According to DFT (r2SCAN), the (11-20) surface of Tl3TeO6 [R3] (remark: perhaps lowered by a distortion) has a γ_surf of 0.4 J m⁻².

According to DFT (r2SCAN), the triclinic CuBeSi₃As₅(3 2 2) surface [P1] (remark: may be polar) has a γ_surf of 0.9 J m⁻².

According to DFT (r2SCAN), the monoclinic Ag₂AuGe₂Si₃P₆(0 1 0) surface [Cm] has a γ_surf of 0.6 J m⁻².

At the r²SCAN+rVV10 level, the monoclinic CaSnTe₂(2 2 1) surface [C2/c] shows a γ_surf of 0.4 J m⁻².

At the DFT (r2SCAN) level, the (301) surface of Na5(CN2)2(N3) [I4/mmm] (remark: may be polar) shows a γ_surf of 0.7 J m⁻².

According to DFT (r2SCAN), the hexagonal Nd₂Cu₃Zn₃Ge₃(112̄0) surface [P6̄2m] has a γ_surf of 1.2 J m⁻².

According to DFT (r2SCAN), the (01-13) surface of PbBiTe4 [P-3m1] has a γ_surf of 0.3 J m⁻².

According to DFT (r2SCAN), the triclinic GeSiB₂As₄O₁₃(1 0 1̄) surface [P1] (remark: may be polar) has a γ_surf of 0.6 J m⁻².

According to r²SCAN+U, the orthorhombic perovskite DyCoO₃(3 0 1) surface (non-spin-polarized) (remark: may be polar) has a γ_surf of 2.0 J m⁻².

According to DFT (PBEsol), the (131) surface of LiY2AlB8 [Amm2] has a γ_surf of 2.1 J m⁻².

According to r²SCAN+rVV10, the monoclinic Sr₈BiSb₃Se₂(1 1 2̄) surface [C2] (remark: may be polar) has a γ_surf of 0.7 J m⁻².

According to DFT (r2SCAN), the monoclinic LaNb₁₁WO₂₉(0 0 1) surface [Cm] has a γ_surf of 0.7 J m⁻².